1. θ-Al2Cu (#140), +2.4% biaxial strain in the (100) plane, other dimensions held: PBEsol density of states within about 0.2 eV of the Fermi energy 0.357 states/eV per atom, strain energy per atom 12.60 meV/atom, mean biaxial stress (tension positive) 5.401 GPa
2. In3BN2P2 (#156), -3.6% biaxial strain in the (0001) plane, other dimensions held: LDA density of states within about 0.2 eV of the Fermi energy 0.119 states/eV per atom
3. Ru3CuAl2 (#156): r²SCAN density of states within about 0.2 eV of the Fermi energy 0.845 states/eV per atom, G_Hill 86.94 GPa, Young's modulus (Voigt–Reuss–Hill average) 229.2 GPa, elastic modulus C11 352.7 GPa, elastic modulus C12 160.6 GPa, elastic modulus C13 113.2 GPa
4. Nb3TaVN5 (Cm), -1% biaxial strain in the (001) plane: r²SCAN (remark: doubtful: the average over energy may be far from the value at the Fermi level itself, and can even change the other way) density of states within about 0.2 eV of the Fermi energy 0.104 states/eV per atom
5. V7Ag (#229): r²SCAN density of states within about 0.2 eV of the Fermi energy 1.272 states/eV per atom, G_Hill 49.23 GPa, Young's modulus (Voigt–Reuss–Hill average) 135.8 GPa, elastic modulus C11 263.6 GPa, elastic modulus C12 150.6 GPa, elastic modulus C44 44.90 GPa
6. CaRhH6 (#166): optPBE-vdW density of states within about 0.2 eV of the Fermi energy 0.175 states/eV per atom
7. Zr3NO (R-3): revTPSS density of states within about 0.2 eV of the Fermi energy 0.491 states/eV per atom
8. Ta2Ru4CoNi (#123), -3% uniaxial strain along [001], other dimensions held: r²SCAN density of states within about 0.2 eV of the Fermi energy 0.935 states/eV per atom, uniaxial normal stress (compression negative) -11.94 GPa
9. IrRuO3 (#221): PBEsol (remark: doubtful) density of states within about 0.2 eV of the Fermi energy 1.146 states/eV per atom, spin polarisation near the Fermi level -34.19 %
10. Zr3Co2Cu (P4/mmm): WC density of states within about 0.2 eV of the Fermi energy 0.982 states/eV per atom
11. CrFe3S4 (#215): optB88-vdW density of states within about 0.2 eV of the Fermi energy 0.789 states/eV per atom, spin polarisation near the Fermi level -9.00 %, maximum atom-resolved spin moment 0.576 μB
12. MoRuIrO6 (#156), -3.6% biaxial strain in the (0001) plane, other dimensions held: r²SCAN density of states within about 0.2 eV of the Fermi energy 0.326 states/eV per atom, spin polarisation near the Fermi level -1.79 %, maximum atom-resolved spin moment 1.703 μB, strain energy per atom 62.62 meV/atom, mean biaxial stress (tension positive) -30.06 GPa
13. TaAgCu (#129): PBEsol density of states within about 0.2 eV of the Fermi energy 0.430 states/eV per atom
14. SrMgSi4 (#191): rSCAN density of states within about 0.2 eV of the Fermi energy 0.438 states/eV per atom
15. NiAs-type TiS, at 3 GPa: TASK (remark: doubtful: the average over energy may be far from the value at the Fermi level itself, and can even change the other way) density of states within about 0.2 eV of the Fermi energy 0.591 states/eV per atom
16. ZrFeRh4 (#216): GAM density of states within about 0.2 eV of the Fermi energy 1.214 states/eV per atom, spin polarisation near the Fermi level -42.64 %, maximum atom-resolved spin moment 3.414 μB
17. Pt5CuSi (#123): r2SCAN+SOC density of states within about 0.2 eV of the Fermi energy 0.708 states/eV per atom
18. GaIn3N2Sb2 (#6), +2.4% uniaxial strain along [001]: r²SCAN (remark: doubtful: the average over energy may be far from the value at the Fermi level itself, and can even change the other way) density of states within about 0.2 eV of the Fermi energy 0.312 states/eV per atom
19. CePtSi (#109): PBEsol density of states within about 0.2 eV of the Fermi energy 1.681 states/eV per atom
20. Cd3In2Al (#65), -3.6% biaxial strain in the (001) plane: r²SCAN density of states within about 0.2 eV of the Fermi energy 0.344 states/eV per atom, mean biaxial stress (tension positive) -2.719 GPa
21. W2CrMn (#225): HSE06 (remark: doubtful: a missing or small moment may come from starting with too little spin, or none) density of states within about 0.2 eV of the Fermi energy 0.438 states/eV per atom, average band velocity magnitude at E_F 4.610 10⁵ m/s, G_Hill 159.9 GPa, Young's modulus (Voigt–Reuss–Hill average) 410.0 GPa, elastic modulus C11 532.2 GPa, elastic modulus C12 203.6 GPa
22. Ta5Ru (#65), +4.5% shear strain between [010] and [100]: LDA density of states within about 0.2 eV of the Fermi energy 0.728 states/eV per atom
23. ScPd2Ga4 (#166), +2% uniaxial strain along [11-20], other dimensions held: PBEsol density of states within about 0.2 eV of the Fermi energy 0.336 states/eV per atom, strain energy per atom 3.566 meV/atom, uniaxial normal stress (compression negative) 3.384 GPa
24. MnFe3Pd3Ni (#25): MS-PBEl density of states within about 0.2 eV of the Fermi energy 0.593 states/eV per atom, spin polarisation near the Fermi level -49.96 %, maximum atom-resolved spin moment 3.850 μB
25. ordered ScTe0.75Se0.25 (#65), +1.2% uniaxial strain along [100]: SCAN density of states within about 0.2 eV of the Fermi energy 0.622 states/eV per atom
26. Ag3RhCo6 (#156), on the lattice of Ir3RhCo6: r²SCAN density of states within about 0.2 eV of the Fermi energy 0.669 states/eV per atom, spin polarisation near the Fermi level -54.38 %, maximum atom-resolved spin moment 1.973 μB
27. WGe2 (#139), +1.2% biaxial strain in the (001) plane: optB88-vdW density of states within about 0.2 eV of the Fermi energy 0.326 states/eV per atom, average band velocity magnitude at E_F 4.241 10⁵ m/s, strain energy per atom 4.940 meV/atom, mean biaxial stress (tension positive) 4.022 GPa
28. TaMnNi5Rh (#47), +1.6% uniaxial strain along [010]: SCAN density of states within about 0.2 eV of the Fermi energy 0.645 states/eV per atom, spin polarisation near the Fermi level -33.52 %, maximum atom-resolved spin moment 3.808 μB, strain energy per atom 2.490 meV/atom, uniaxial normal stress (compression negative) 4.043 GPa
29. MnIrCoSn (F-43m): LDA density of states within about 0.2 eV of the Fermi energy 0.299 states/eV per atom, average band velocity magnitude at E_F 5.577 10⁵ m/s, spin polarisation near the Fermi level 74.44 %, maximum atom-resolved spin moment 3.462 μB
30. Hf2IrPtCu2Al2 (#115), on the lattice of Ti2IrPtCu2Al2: HSE06 density of states within about 0.2 eV of the Fermi energy 0.366 states/eV per atom
31. CrNi5P (P4/mmm): r²SCAN density of states within about 0.2 eV of the Fermi energy 0.775 states/eV per atom, spin polarisation near the Fermi level 81.65 %, maximum atom-resolved spin moment 2.646 μB
32. D03 Mn3Si, +1% uniaxial strain along [111]: PBEsol (remark: doubtful) density of states within about 0.2 eV of the Fermi energy 0.969 states/eV per atom, average band velocity magnitude at E_F 1.795 10⁵ m/s, spin polarisation near the Fermi level 74.96 %, maximum atom-resolved spin moment 2.269 μB, magneto-crystalline anisotropy energy per atom (positive values indicate an easy axis) -0.003 meV/atom, K_MCA (> 0 for an easy axis) -0.049 MJ/m³; vs observed: unstrained Mn3Si (DO3, Fm-3m): ordered moment 1.7 μB (for Mn, B site, neutron diffraction)